We ran DFT (r2SCAN) on an O atom (bonded to 2 In and 2 Zn; 3.79 Å from the defect) at an O vacancy holding two H (charge +2; as one H on metal and a hydroxyl; the missing O was bonded to 2 In, 1 Ga and 1 Zn; nearest metals Zn at 2.0 Å, Ga at 2.1 Å, In at 2.6 Å, In at 2.7 Å and Ga at 3.3 Å) in amorphous InGaZnO4 of low density (4.75 g/cm³) (remark: not checked against measurements; a learned potential made the glass; without the cell's charged background, about 0.2 eV higher per unit of positive charge; with the core hole its sign may differ) and found that its initial-state O 1s binding-energy shift (relative to its element's mean in the defect-free film) is 0.23 eV and its initial-state O 1s binding-energy shift (relative to the same atom without the defect) is 0.42 eV.
When an O atom (bonded to 2 In and 2 Zn; 3.03 Å from the defect) at an O vacancy holding two H (charge +2; as one H on metal and a hydroxyl; the missing O was bonded to 2 In and 2 Zn; nearest metals Zn at 1.9 Å, In at 2.2 Å, In at 2.2 Å, Zn at 2.6 Å and Zn at 3.5 Å) in a-InGaZnO (In:Ga:Zn = 2:1:1) is calculated with DFT (r2SCAN) (remark: not checked against measurements; a learned potential made the glass; without the cell's charged background, about 0.2 eV higher per unit of positive charge; with the core hole its sign may differ), the initial-state O 1s binding-energy shift (relative to its element's mean in the defect-free film) is 0.25 eV and the initial-state O 1s binding-energy shift (relative to the same atom without the defect) is 0.16 eV.